Formula  Space group  Case  Method  Result
Ti2CoNi2Si4  P3m1  neutral Ni vacancy (next to 5 Si and 3 Ti), supercell size: 36 atoms, reference: pure elements  r2SCAN  E_form 2.24 eV
Pt4Co3NiGa4  P-1  -  PET-OMat-S (machine-learned potential)  V/N 13.7 Å³/atom